{"formula": "CsSc10Hf4Te24", "sg": "C2/m, No. 12", "xc": "PBEsol", "shear modulus [GPa]": 12, "Young's modulus [GPa]": 30}
{"formula": "TiNbN2", "sg": "P4/mmm, No. 123", "xc": "r2SCAN", "magnetic moment [μB per atom]": 0.0}
{"formula": "La2Pt", "sg": "Pnma, No. 62", "xc": "r2SCAN", "volume [Å³ per atom]": 29}
{"formula": "Cd2SnGeN4", "sg": "I-42m, No. 121", "xc": "HSE06", "computed least direct gap [eV]": 0.75, "computed band gap with spin-orbit coupling [eV]": 0.75}
{"formula": "TaW2Co2NiB3", "sg": "P21/c", "xc": "r2SCAN", "formation energy [eV per atom]": -0.5}
{"formula": "Rb3Li3Zn3TeS5", "sg": "Imm2", "xc": "r2SCAN+rVV10", "shear modulus [GPa]": 21, "Young's modulus [GPa]": 52}
{"formula": "RbThIr3Ge3", "sg": "P4/nmm, No. 129", "xc": "r2SCAN+rVV10", "volume [Å³ per atom]": 23}
{"formula": "KSr3Ir2Ta2O12", "sg": "Pn-3, No. 201", "xc": "r2SCAN", "density [g/cm³]": 8.20, "energy above competing phases [meV/atom]": 10, "cohesive energy [eV/atom]": 6.06, "states at Fermi level [per eV per atom]": 0.27}
{"formula": "Ag2SnSe2S", "sg": "Cmc21, No. 36", "xc": "r2SCAN+rVV10", "magnetic moment [μB per atom]": 0.0}
{"formula": "BPO4NH3", "sg": "P1", "xc": "r2SCAN+D4", "formation energy [eV per atom]": -1.7}
{"formula": "Ga2Al4As6H", "sg": "P1, No. 1", "xc": "r2SCAN+rVV10", "density [g/cm³]": 4.08, "cohesive energy [eV/atom]": 3.57, "states at Fermi level [per eV per atom]": 0.165}
{"formula": "(311) Co2ZrIn surface", "sg": "Fm-3m, No. 225", "xc": "r2SCAN", "surface energy [J/m²]": 2.1}
{"formula": "Na6Sn2(BO3)4(SO4)", "sg": "Fd-3, No. 203", "xc": "r2SCAN", "shear modulus [GPa]": 43, "Young's modulus [GPa]": 108}
{"formula": "BaBi4Ti4O15 (barium bismuth titanate)", "sg": "Cc, No. 9", "xc": "r2SCAN", "energy of the cheapest swap of two unlike atoms [eV]": -1.22}
{"formula": "Ca3Mg2As2Te2", "sg": "R-3m, No. 166", "xc": "r2SCAN+rVV10", "shear modulus [GPa]": 34, "Young's modulus [GPa]": 83}
{"formula": "KY2Th6Al14Te2", "sg": "R-3m", "xc": "r2SCAN", "magnetic moment [μB per atom]": 0.0}
{"formula": "KBi2", "sg": "P21/m, No. 11", "xc": "r2SCAN+rVV10", "remark": "metallic, and in good metals electrons carry most of the heat", "Debye mean of the sound speeds [km/s]": 1.09, "highest sound speed in any direction [km/s]": 2.34, "lowest sound speed in any direction [km/s]": 0.53, "acoustic impedance of a polycrystal [MRayl]": 14.1, "least lattice thermal conductivity at 300 K by Cahill's model [W/(m K)]": 0.20}
{"formula": "Zr6Ga3Si", "sg": "Amm2, No. 38", "xc": "r2SCAN", "volume [Å³ per atom]": 20}
{"formula": "Na2CaSiO4 (sodium calcium orthosilicate)", "sg": "P213, No. 198", "measured": "density = 2.79 g/cm³ (isometric)", "xc": "r2SCAN", "density [g/cm³]": 2.89, "energy above competing phases [meV/atom]": 65, "cohesive energy [eV/atom]": 5.20}
{"formula": "Ca2Hf3C3O2", "sg": "I4/mmm", "xc": "r2SCAN", "surface energy of the lowest termination of the easiest face [J/m²]": 0.56}
{"formula": "LiTl2In3F12", "sg": "P21/c, No. 14", "xc": "r2SCAN+rVV10", "formation energy [eV per atom]": -2.7}
{"formula": "Zn5Si28P4", "sg": "P2/m, No. 10", "xc": "HSE06", "computed band gap [eV]": 0.8}
{"formula": "Li7Nb9O18", "sg": "P63/mmc, No. 194", "xc": "r2SCAN", "bulk modulus [GPa]": 145}
{"formula": "RhPdAuIn2", "sg": "P2/m, No. 10", "xc": "r2SCAN+rVV10", "density [g/cm³]": 12.51, "energy above competing phases [meV/atom]": 22, "cohesive energy [eV/atom]": 4.31, "states at Fermi level [per eV per atom]": 0.39}